First-principles data

Compound & Symmetry & Functional & Result \\
\hline
NaCoTiO$_{4}$ & Pmmn & DFT-r2SCAN & theoretical density 4.05 g/cm³; ΔE vs. competing phases 38 meV atom⁻¹; atomisation energy per atom 5.44 eV/atom \\
CsRbPdGe2 & P-1 & DFT-PBEsol & magnetic moment per atom 0.0 μB per atom \\